formula & space group & case & theory & result & experimental value \\
\hline
NiFe & C2/m & - & DFT (LDA) & density of states within about 0.2 eV of the Fermi level 1.036 states/eV per atom; mean Fermi velocity 2.468 10⁵ m/s; spin polarisation near the Fermi level -53.27 %; largest spin moment on one atom 2.492 μB & Fe0.5Ni0.5 (alloy, Fm-3m): ordered moment 2.54 μB (single crystal, for Fe, 300 K, disordered, neutron scattering) \\
Co1 Na1 O4 Ti1 & Pnma & - & DFT-r2SCAN & magnetic moment 0.00 μB/atom & - \\
Hf1 Mo1 Te8 Zr2 & - & two-dimensional (2D) nanosheet & DFT-PBE & magnetic moment 0.09 μB/atom & - \\
CSnO4 & C2 & - & DFT (LDA) & theoretical band gap 1.29 eV & - \\